First-principles data

Mn2Co3Si (Cmmm), (010) surface, 11.9 Å film by hybrid DFT (HSE06) => vacuum work function 4.5 eV
ZnCuLaMg (#216), (110)-oriented surface, 9.7 Å slab by r²SCAN+D4+SOC => vacuum work function 2.9 eV
Al5W2 (#127), (100)-oriented surface, 13.7 Å slab by DFT (PBEsol) => vacuum work function 4.6 eV
VRh (P2/m), (001) surface, 6.5 Å film by DFT (PBEsol) => vacuum work function 4.9 eV
Mo3Ta2 (#166), (0001)-oriented surface, 13.9 Å slab by DFT (r2SCAN) => vacuum work function 3.8 eV
IrHfCa (#129), (100)-oriented surface, 11.2 Å slab by TM => vacuum work function 3.3 eV
Ni2IrLa (#160), (11-20)-oriented surface, 8.4 Å slab by DFT (r2SCAN) => vacuum work function 3.6 eV
ZnCu5Au4 (#12), (010)-oriented surface, 7.7 Å slab by DFT (PBEsol) => vacuum work function 4.8 eV
Rh3Ti, (111) slab, approx. thickness 13 Å, Zn instead of the outermost Rh by DFT (r2SCAN) => vacuum work function 4.7 eV
CoFe4Si (#123), (110)-oriented surface, 7.9 Å slab by DFT (r2SCAN) => vacuum work function 4.8 eV
WHf2Si2 (#127), (100)-oriented surface, 13.2 Å slab by optPBE-vdW => vacuum work function 4.3 eV
In8ZnAg3 (#221), (111)-oriented surface, 3.8 Å slab by DFT (PBEsol) => vacuum work function 4.1 eV
Sc5Sb4Se (#71), (100)-oriented surface, 8.1 Å slab by DFT-LDA => vacuum work function 4.2 eV
GaZn2Au, (110) slab, approx. thickness 7 Å, Ni instead of the outermost Au by WC => vacuum work function 4.4 eV
Sn6Ni4Y (#121), (001)-oriented surface, 4.6 Å slab by hybrid DFT (HSE06) => vacuum work function 4.3 eV
ZnCd5O6 (#12), (010)-oriented surface, 14.7 Å slab by r²SCAN+D3(BJ)-ATM => vacuum work function 4.7 eV
CuRh3 (#166), (11-20)-oriented surface, 4.0 Å slab by DFT-LDA => vacuum work function 4.5 eV
Pd2Mg4Ca (#136), (001)-oriented surface, 4.4 Å slab by hybrid DFT (HSE06) => vacuum work function 3.3 eV
Sn2In2Mg5, (001) slab, slab thickness of about 12 Å, indexed in the ordered cell, In atoms nearest the surface replaced with Ga by DFT (PBEsol) => vacuum work function 3.8 eV
NbIr4Al5 (P4/mmm), (101) surface, 8.7 Å film by MS-B86bl => vacuum work function 4.2 eV
SnNbTi2 (#63), (110)-oriented surface, 10.4 Å slab by DFT-LDA => vacuum work function 4.0 eV
RhPd (P3m1), (11-20) surface, 9.5 Å film by DFT (PBEsol) => vacuum work function 4.9 eV
CuSr2 (#140), (101)-oriented surface, 12.9 Å slab by r²SCAN+SOC => vacuum work function 2.5 eV
Ga5YLa4 (#123), (101)-oriented surface, 14.4 Å slab by DFT (r2SCAN) => vacuum work function 3.3 eV